Simulation summary

A neutral missing Ga atom (site 1 of 4) in Ga4TeSe3 (space group P2_1/m, No. 11) (32 atoms per supercell, pure elements as reference) was studied in vdW-DF2 (remark: doubtful: it includes the strain energy of another functional's geometry), where its formation energy equals 2.00 eV. A (110)-oriented surface of Cr2MoNbC2 (space group P4mm, No. 99) (film thickness 6.5 Å) was studied in r²SCAN, where its DOS within ~0.2 eV of E_F equals 0.641 states/eV per atom.